Mo(110)/wz-Al0.67Sc0.33N(0001)/Mo(110) heterostructure under short-circuit conditions, 8 cation planes thick, ordered alloy with zigzag chains of the rarer cation, bcc Mo strained to fit the film, abrupt single-domain model, with Pt in place of the metal of the electrode's first plane at its top interface, polarized away from the top interface
functional: RPBE on r2SCAN+rVV10 geometries
remark: not checked against measurements; an electrode reconstructed
modification-induced shift of the top electron barrier height relative to the unmodified interface: 0.74 eV